Q: What does r²SCAN give for AuC2N3 (Cmcm) (remark: doubtful)?
A: The hole mass (harmonic mean over directions) is 0.851 m_e.

Q: What does r²SCAN give for FeIn2SnO6 (R-3) (ferromagnetic (10-10) planes stacked antiferromagnetically)?
A: The magnetic moment is 0.00 μB/atom.

Task: estimate the SevenNet-0 (machine-learned potential) result for Y6In2CN (P4/mmm).
Answer: volume 23.4 Å³/atom

Task: estimate the MACE-MPA-0 (machine-learned potential) result for Co3Pt4Cu (P4/mmm).
Answer: shear modulus (Hill average) 97.39 GPa, Young's modulus (Hill average) 254.8 GPa, elastic constant C11 396.1 GPa, elastic constant C12 106.9 GPa, elastic constant C13 176.3 GPa and elastic constant C33 286.0 GPa